- Sr₈Zn₄Ta₃SbO₂₀F₄ in No. 1: HSE06 theoretical VBM–CBM gap 5.36 eV
- Li₃Mg₂Be₂Al₃S₁₀ in No. 4: GW (G0W0@r2SCAN) theoretical VBM–CBM gap 6.08 eV
- LiNd₃CuHf(SO₄)₄(TeO₃)₄ in No. 1: r2SCAN+U (remark: 4f levels left out) theoretical VBM–CBM gap 2.67 eV
- SrTi₃O₇ in No. 11: HSE06 theoretical VBM–CBM gap 4.07 eV
- Li₃Cu₂AlSi₂S₈ in No. 4: HSE06 theoretical VBM–CBM gap 2.13 eV
- InGeSiSb in No. 9: HSE06 theoretical VBM–CBM gap 0.78 eV
- lithium molybdate in No. 122: HSE06 theoretical VBM–CBM gap 5.69 eV
- Si39BC39As in P1: DD-r2SCANH with spin-orbit coupling theoretical VBM–CBM gap 3.24 eV
- Ag₂HgGeTeS₃ in No. 8: HSE06 theoretical VBM–CBM gap 0.80 eV
- Ag₂AuF in No. 160: r²SCAN theoretical VBM–CBM gap 0.00 eV
- IrSiS in No. 14: HSE06 theoretical VBM–CBM gap 1.84 eV
- Hf₃MoTe₃O₂F₁₆ in No. 5: r2SCAN+D4 theoretical VBM–CBM gap 2.38 eV
- ordered BeTe₀.₂₅Se₀.₇₅ in No. 25: HSE06 with spin-orbit coupling theoretical VBM–CBM gap 2.57 eV
- SrPb₅Cu₂S₇ in No. 1: HSE06 theoretical VBM–CBM gap 1.68 eV
- AsTe2 in C2/m: HSE06 theoretical VBM–CBM gap 0.00 eV
- Cu₃Se₂S in No. 63: HSE06 theoretical VBM–CBM gap 0.00 eV